Computed values

| formula | space group | functional | magnetic moment [μB per atom] |
|---|---|---|---|
| trigonal VW$_{2}$ | P$\bar{3}$m1, trigonal | DFT-r2SCAN | 0.00 |